{"formula": "Y₄CI₅", "sg": "C2/m", "xc": "r2SCAN+rVV10", "degree of current spin polarization (negative when minority-spin dominated) [%]": 0.0, "√⟨v_F²⟩ [10⁵ m/s]": 2.54, "smallest principal value of the plasma frequency tensor [eV]": 0.43, "resistivity × mean free path (ρλ) [10⁻¹⁶ Ω m²]": 56.8, "resistivity–mean free path product along the most favorable axis [10⁻¹⁶ Ω m²]": 26.9, "ρλ along the worst axis [10⁻¹⁶ Ω m²]": 406.1}
{"formula": "Na₃Br", "sg": "P4/nmm", "xc": "r2SCAN+rVV10", "degree of current spin polarization (negative when minority-spin dominated) [%]": 0.0, "√⟨v_F²⟩ [10⁵ m/s]": 7.47, "smallest principal value of the plasma frequency tensor [eV]": 0.58, "resistivity × mean free path (ρλ) [10⁻¹⁶ Ω m²]": 31.5, "resistivity–mean free path product along the most favorable axis [10⁻¹⁶ Ω m²]": 21.3, "ρλ along the worst axis [10⁻¹⁶ Ω m²]": 691.0}
{"formula": "Na₂NiRuAs₂", "sg": "P4/nmm", "xc": "r2SCAN meta-GGA", "degree of current spin polarization (negative when minority-spin dominated) [%]": 0.0, "smallest principal value of the plasma frequency tensor [eV]": 0.35, "maximum directional plasma frequency ωp,max [eV]": 4.33, "resistivity × mean free path (ρλ) [10⁻¹⁶ Ω m²]": 17.3, "resistivity–mean free path product along the most favorable axis [10⁻¹⁶ Ω m²]": 11.7, "ρλ along the worst axis [10⁻¹⁶ Ω m²]": 705.9}
{"formula": "Li₃PdH₃", "sg": "P4/mmm", "xc": "DFT (PBEsol)", "degree of current spin polarization (negative when minority-spin dominated) [%]": 0.0}
{"formula": "Nb6Cu4Ga3", "sg": "C2/m", "xc": "r2SCAN meta-GGA", "degree of current spin polarization (negative when minority-spin dominated) [%]": 0.0, "smallest principal value of the plasma frequency tensor [eV]": 2.50, "maximum directional plasma frequency ωp,max [eV]": 2.94, "resistivity × mean free path (ρλ) [10⁻¹⁶ Ω m²]": 20.0, "resistivity–mean free path product along the most favorable axis [10⁻¹⁶ Ω m²]": 17.1, "ρλ along the worst axis [10⁻¹⁶ Ω m²]": 23.0}
{"formula": "Lu₂Mg₂Ir", "sg": "I4/mmm", "xc": "r2SCAN+rVV10", "degree of current spin polarization (negative when minority-spin dominated) [%]": 21, "√⟨v_F²⟩ [10⁵ m/s]": 5.95, "smallest principal value of the plasma frequency tensor [eV]": 3.83, "resistivity × mean free path (ρλ) [10⁻¹⁶ Ω m²]": 16.7, "resistivity–mean free path product along the most favorable axis [10⁻¹⁶ Ω m²]": 15.9, "ρλ along the worst axis [10⁻¹⁶ Ω m²]": 18.6}
{"formula": "NaNiAs", "sg": "P4/nmm", "xc": "r2SCAN meta-GGA", "degree of current spin polarization (negative when minority-spin dominated) [%]": 0.0, "smallest principal value of the plasma frequency tensor [eV]": 2.28, "maximum directional plasma frequency ωp,max [eV]": 5.24, "resistivity × mean free path (ρλ) [10⁻¹⁶ Ω m²]": 11.4, "resistivity–mean free path product along the most favorable axis [10⁻¹⁶ Ω m²]": 8.6, "ρλ along the worst axis [10⁻¹⁶ Ω m²]": 33.7}
{"formula": "Zr₁₄CoNi₂Cu₁₇", "sg": "P1", "xc": "r2SCAN meta-GGA", "degree of current spin polarization (negative when minority-spin dominated) [%]": -12, "smallest principal value of the plasma frequency tensor [eV]": 1.13, "maximum directional plasma frequency ωp,max [eV]": 1.44, "resistivity × mean free path (ρλ) [10⁻¹⁶ Ω m²]": 38.7, "resistivity–mean free path product along the most favorable axis [10⁻¹⁶ Ω m²]": 32.1, "ρλ along the worst axis [10⁻¹⁶ Ω m²]": 47.7}
{"formula": "ZrIrSn", "sg": "P-62m", "xc": "r2SCAN+rVV10", "degree of current spin polarization (negative when minority-spin dominated) [%]": 0.0, "√⟨v_F²⟩ [10⁵ m/s]": 6.46, "smallest principal value of the plasma frequency tensor [eV]": 0.83, "resistivity × mean free path (ρλ) [10⁻¹⁶ Ω m²]": 39.6, "resistivity–mean free path product along the most favorable axis [10⁻¹⁶ Ω m²]": 14.2, "ρλ along the worst axis [10⁻¹⁶ Ω m²]": 372.3}
{"formula": "CaNi2As2", "sg": "I4/mmm", "xc": "DFT (PBE)", "degree of current spin polarization (negative when minority-spin dominated) [%]": 0.0}
{"formula": "thorium tritelluride", "sg": "Cmcm", "xc": "r2SCAN+rVV10", "degree of current spin polarization (negative when minority-spin dominated) [%]": 0.0, "√⟨v_F²⟩ [10⁵ m/s]": 10.17, "smallest principal value of the plasma frequency tensor [eV]": 0.38, "resistivity × mean free path (ρλ) [10⁻¹⁶ Ω m²]": 21.9, "resistivity–mean free path product along the most favorable axis [10⁻¹⁶ Ω m²]": 14.5, "maximum directional plasma frequency ωp,max [eV]": 5.99}
{"formula": "Y₃CI₄", "sg": "C2/m", "xc": "r2SCAN+rVV10", "degree of current spin polarization (negative when minority-spin dominated) [%]": 0.0, "√⟨v_F²⟩ [10⁵ m/s]": 3.75, "smallest principal value of the plasma frequency tensor [eV]": 0.32, "resistivity × mean free path (ρλ) [10⁻¹⁶ Ω m²]": 70.4, "resistivity–mean free path product along the most favorable axis [10⁻¹⁶ Ω m²]": 24.4, "maximum Drude plasma frequency [eV]": 2.79}
{"formula": "Na₆SnSb", "sg": "P-6m2", "xc": "r2SCAN meta-GGA", "degree of current spin polarization (negative when minority-spin dominated) [%]": -43, "smallest principal value of the plasma frequency tensor [eV]": 0.39, "maximum directional plasma frequency ωp,max [eV]": 2.21, "resistivity × mean free path (ρλ) [10⁻¹⁶ Ω m²]": 55.2, "resistivity–mean free path product along the most favorable axis [10⁻¹⁶ Ω m²]": 37.7, "ρλ along the worst axis [10⁻¹⁶ Ω m²]": 804.6}
{"formula": "Y3C4Br2", "sg": "C2/m", "xc": "r2SCAN+rVV10", "degree of current spin polarization (negative when minority-spin dominated) [%]": 0.0, "√⟨v_F²⟩ [10⁵ m/s]": 5.81, "smallest principal value of the plasma frequency tensor [eV]": 0.26, "resistivity × mean free path (ρλ) [10⁻¹⁶ Ω m²]": 28.8, "resistivity–mean free path product along the most favorable axis [10⁻¹⁶ Ω m²]": 17.2, "maximum directional plasma frequency ωp,max [eV]": 4.35}
{"formula": "1T-tantalum diselenide", "sg": "P-3m1", "xc": "r2SCAN meta-GGA", "degree of current spin polarization (negative when minority-spin dominated) [%]": 0.0, "smallest principal value of the plasma frequency tensor [eV]": 2.69, "maximum directional plasma frequency ωp,max [eV]": 5.24, "resistivity × mean free path (ρλ) [10⁻¹⁶ Ω m²]": 14.6, "resistivity–mean free path product along the most favorable axis [10⁻¹⁶ Ω m²]": 11.4, "ρλ along the worst axis [10⁻¹⁶ Ω m²]": 33.2}
{"formula": "OsGa₂Sn", "sg": "P4₂/mnm", "xc": "DFT (PBEsol)", "degree of current spin polarization (negative when minority-spin dominated) [%]": 0.0}
{"formula": "BaPdBi", "sg": "P6₃/mmc", "xc": "r2SCAN meta-GGA", "degree of current spin polarization (negative when minority-spin dominated) [%]": 0.0, "smallest principal value of the plasma frequency tensor [eV]": 0.95, "maximum directional plasma frequency ωp,max [eV]": 4.76, "resistivity × mean free path (ρλ) [10⁻¹⁶ Ω m²]": 19.5, "resistivity–mean free path product along the most favorable axis [10⁻¹⁶ Ω m²]": 13.7, "ρλ along the worst axis [10⁻¹⁶ Ω m²]": 134.9}
{"formula": "PdTa₂Se₆", "sg": "C2/m", "xc": "r2SCAN+rVV10", "degree of current spin polarization (negative when minority-spin dominated) [%]": 0.0, "√⟨v_F²⟩ [10⁵ m/s]": 3.63, "smallest principal value of the plasma frequency tensor [eV]": 0.28, "resistivity × mean free path (ρλ) [10⁻¹⁶ Ω m²]": 81.8, "resistivity–mean free path product along the most favorable axis [10⁻¹⁶ Ω m²]": 32.9, "maximum Drude plasma frequency [eV]": 2.56}
{"formula": "Cs₂Cd₆As₅", "sg": "R3m", "xc": "r2SCAN meta-GGA", "degree of current spin polarization (negative when minority-spin dominated) [%]": 0.0, "smallest principal value of the plasma frequency tensor [eV]": 0.24, "maximum directional plasma frequency ωp,max [eV]": 1.82, "resistivity × mean free path (ρλ) [10⁻¹⁶ Ω m²]": 66.1, "resistivity–mean free path product along the most favorable axis [10⁻¹⁶ Ω m²]": 44.6, "√⟨v_F²⟩ [10⁵ m/s]": 2.80}
{"formula": "Fe₃NiN", "sg": "Pm-3m", "xc": "r2SCAN meta-GGA", "degree of current spin polarization (negative when minority-spin dominated) [%]": -8}
{"formula": "LiScZn₄", "sg": "Pmmm", "xc": "r2SCAN+rVV10", "degree of current spin polarization (negative when minority-spin dominated) [%]": 0.0, "√⟨v_F²⟩ [10⁵ m/s]": 6.40, "smallest principal value of the plasma frequency tensor [eV]": 3.22, "resistivity × mean free path (ρλ) [10⁻¹⁶ Ω m²]": 16.0, "resistivity–mean free path product along the most favorable axis [10⁻¹⁶ Ω m²]": 10.8, "ρλ along the worst axis [10⁻¹⁶ Ω m²]": 26.9}
{"formula": "Bi₃S₄", "sg": "P2₁/m", "xc": "r2SCAN meta-GGA", "degree of current spin polarization (negative when minority-spin dominated) [%]": 0.0, "smallest principal value of the plasma frequency tensor [eV]": 1.11, "maximum directional plasma frequency ωp,max [eV]": 4.99, "resistivity × mean free path (ρλ) [10⁻¹⁶ Ω m²]": 30.5, "resistivity–mean free path product along the most favorable axis [10⁻¹⁶ Ω m²]": 19.6, "ρλ along the worst axis [10⁻¹⁶ Ω m²]": 175.2}
{"formula": "Y₈C₃I₁₀", "sg": "C2/m", "xc": "r2SCAN+rVV10", "degree of current spin polarization (negative when minority-spin dominated) [%]": 0.0, "√⟨v_F²⟩ [10⁵ m/s]": 3.37, "smallest principal value of the plasma frequency tensor [eV]": 0.34, "resistivity × mean free path (ρλ) [10⁻¹⁶ Ω m²]": 75.5, "resistivity–mean free path product along the most favorable axis [10⁻¹⁶ Ω m²]": 26.5, "maximum Drude plasma frequency [eV]": 2.57}
{"formula": "IrBe2Zn", "sg": "Fm-3m", "xc": "r2SCAN meta-GGA", "degree of current spin polarization (negative when minority-spin dominated) [%]": 0.0, "smallest principal value of the plasma frequency tensor [eV]": 8.17, "maximum directional plasma frequency ωp,max [eV]": 8.17, "resistivity × mean free path (ρλ) [10⁻¹⁶ Ω m²]": 7.6, "resistivity–mean free path product along the most favorable axis [10⁻¹⁶ Ω m²]": 7.6, "ρλ along the worst axis [10⁻¹⁶ Ω m²]": 7.6}
{"formula": "BaLaNb₂O₆", "sg": "Fm-3m", "xc": "r2SCAN meta-GGA", "degree of current spin polarization (negative when minority-spin dominated) [%]": 0.0, "smallest principal value of the plasma frequency tensor [eV]": 4.01, "maximum directional plasma frequency ωp,max [eV]": 4.01, "resistivity × mean free path (ρλ) [10⁻¹⁶ Ω m²]": 17.6, "resistivity–mean free path product along the most favorable axis [10⁻¹⁶ Ω m²]": 17.6, "ρλ along the worst axis [10⁻¹⁶ Ω m²]": 17.6}
{"formula": "La3Ge2Cl3", "sg": "C2/m", "xc": "r2SCAN+rVV10", "degree of current spin polarization (negative when minority-spin dominated) [%]": 0.0, "√⟨v_F²⟩ [10⁵ m/s]": 3.57, "smallest principal value of the plasma frequency tensor [eV]": 0.58, "resistivity × mean free path (ρλ) [10⁻¹⁶ Ω m²]": 50.2, "resistivity–mean free path product along the most favorable axis [10⁻¹⁶ Ω m²]": 18.9, "ρλ along the worst axis [10⁻¹⁶ Ω m²]": 457.4}
{"formula": "Ag₇BiO₈", "sg": "Fm-3m", "xc": "r2SCAN meta-GGA", "degree of current spin polarization (negative when minority-spin dominated) [%]": 0.0, "smallest principal value of the plasma frequency tensor [eV]": 4.61, "maximum directional plasma frequency ωp,max [eV]": 4.61, "resistivity × mean free path (ρλ) [10⁻¹⁶ Ω m²]": 10.6, "resistivity–mean free path product along the most favorable axis [10⁻¹⁶ Ω m²]": 10.6, "ρλ along the worst axis [10⁻¹⁶ Ω m²]": 10.6}
{"formula": "Sr₅Ag₆Te₂", "sg": "R-3m", "xc": "r2SCAN+rVV10", "degree of current spin polarization (negative when minority-spin dominated) [%]": 0.0, "√⟨v_F²⟩ [10⁵ m/s]": 7.49, "smallest principal value of the plasma frequency tensor [eV]": 0.53, "resistivity × mean free path (ρλ) [10⁻¹⁶ Ω m²]": 28.9, "resistivity–mean free path product along the most favorable axis [10⁻¹⁶ Ω m²]": 19.5, "ρλ along the worst axis [10⁻¹⁶ Ω m²]": 893.8}
{"formula": "Zr6CoBi2", "sg": "P-62m", "xc": "r2SCAN meta-GGA", "degree of current spin polarization (negative when minority-spin dominated) [%]": 0.0, "smallest principal value of the plasma frequency tensor [eV]": 1.75, "maximum directional plasma frequency ωp,max [eV]": 4.75, "resistivity × mean free path (ρλ) [10⁻¹⁶ Ω m²]": 18.4, "resistivity–mean free path product along the most favorable axis [10⁻¹⁶ Ω m²]": 7.9, "ρλ along the worst axis [10⁻¹⁶ Ω m²]": 55.0}
{"formula": "CaTl₃", "sg": "Pm-3m", "xc": "r2SCAN+rVV10", "degree of current spin polarization (negative when minority-spin dominated) [%]": 0.0, "√⟨v_F²⟩ [10⁵ m/s]": 11.05, "smallest principal value of the plasma frequency tensor [eV]": 7.53, "resistivity × mean free path (ρλ) [10⁻¹⁶ Ω m²]": 9.9, "resistivity–mean free path product along the most favorable axis [10⁻¹⁶ Ω m²]": 9.9, "ρλ along the worst axis [10⁻¹⁶ Ω m²]": 9.9}
{"formula": "Y₂TaN₃", "sg": "C2/m", "xc": "r2SCAN meta-GGA", "degree of current spin polarization (negative when minority-spin dominated) [%]": 0.0, "smallest principal value of the plasma frequency tensor [eV]": 4.41, "maximum directional plasma frequency ωp,max [eV]": 5.26, "resistivity × mean free path (ρλ) [10⁻¹⁶ Ω m²]": 14.2, "resistivity–mean free path product along the most favorable axis [10⁻¹⁶ Ω m²]": 12.6, "ρλ along the worst axis [10⁻¹⁶ Ω m²]": 16.1}
{"formula": "Hf2TiSb", "sg": "I-4", "xc": "r2SCAN meta-GGA", "degree of current spin polarization (negative when minority-spin dominated) [%]": 0.0, "smallest principal value of the plasma frequency tensor [eV]": 1.00, "maximum directional plasma frequency ωp,max [eV]": 1.87, "resistivity × mean free path (ρλ) [10⁻¹⁶ Ω m²]": 46.2, "resistivity–mean free path product along the most favorable axis [10⁻¹⁶ Ω m²]": 27.8, "ρλ along the worst axis [10⁻¹⁶ Ω m²]": 69.2}